We ran LDA against the same mixture on LiAl(CO3)2 (R-3) (compare: mixture) and found that its ΔE_LDA vs. competing-phase mixture is -115 meV/atom.
When LaCo4B4 (P42/n) (compare: mixture) is calculated with LDA against the same mixture, the ΔE_LDA vs. competing-phase mixture is -131 meV/atom.
When Os4B5 (P63/mmc, no. 194) (compare: mixture) is calculated with LDA against the same mixture, the ΔE_LDA vs. competing-phase mixture is -7 meV/atom.
We ran LDA against the same mixture on Au2Ba (P6/mmm, no. 191) (compare: mixture) and found that its ΔE_LDA vs. competing-phase mixture is -49 meV/atom.
When Pt3P2 (Ibam, no. 72) (compare: mixture) is calculated with LDA against the same mixture, the ΔE_LDA vs. competing-phase mixture is 98 meV/atom.
We ran LDA against the same mixture on MgO2 (Pa-3) (compare: mixture) and found that its ΔE_LDA vs. competing-phase mixture is 94 meV/atom.
We ran LDA against the same mixture on Sn3NiBa (I4mm, no. 107) (compare: mixture) and found that its ΔE_LDA vs. competing-phase mixture is -36 meV/atom.
When OsRe4TiN2 (P-3m1, no. 164) (compare: mixture) is calculated with LDA against the same mixture, the ΔE_LDA vs. competing-phase mixture is 63 meV/atom.
We ran LDA against the same mixture on Re3As7 (Im-3m, no. 229) (compare: mixture) and found that its ΔE_LDA vs. competing-phase mixture is -39 meV/atom.
When CrOBr (Pmmn) (compare: mixture) is calculated with LDA against the same mixture, the ΔE_LDA vs. competing-phase mixture is 100 meV/atom.
When AlGaPt5Zr (I4mm, no. 107) (compare: mixture) is calculated with LDA against the same mixture, the ΔE_LDA vs. competing-phase mixture is 25 meV/atom.